r2SCAN meta-GGA predicts that PdPtAgBi (F-43m) has a theoretical VBM–CBM gap of 0.0 eV.

r2SCAN meta-GGA gives PbCdS2 (R-3m) a theoretical VBM–CBM gap of 1.2 eV.

GW (G0W0@r2SCAN) predicts that Sr3Ta6Si4O26 (P-62m) has a theoretical VBM–CBM gap of 5.3 eV.

r2SCAN meta-GGA gives PbVO2(PO4) (P2_1/c) a theoretical VBM–CBM gap of 2.6 eV.

HSE06 hybrid DFT predicts that YPSe3S (P-1) has a theoretical VBM–CBM gap of 2.2 eV.

HSE06 hybrid DFT predicts that PtTeS (P3m1) has a theoretical VBM–CBM gap of 0.0 eV.

r2SCAN+rVV10 predicts that AlPoI (P2_1/c) has a theoretical VBM–CBM gap of 2.5 eV.

r2SCAN+U+rVV10 predicts that TlBiVBr6 (P-31c) has a theoretical VBM–CBM gap of 2.4 eV.

HSE06 hybrid DFT gives V2O3F (Cmcm) a theoretical VBM–CBM gap of 2.7 eV.

r2SCAN+U predicts that LiCoPdF6 (P4_2nm) has a theoretical VBM–CBM gap of 0.5 eV.

r2SCAN meta-GGA gives ZrAgAl2 (P4/mmm) a theoretical VBM–CBM gap of 0.0 eV.

HSE06 hybrid DFT predicts that FeBrF3 (P21) has a theoretical VBM–CBM gap of 0.0 eV.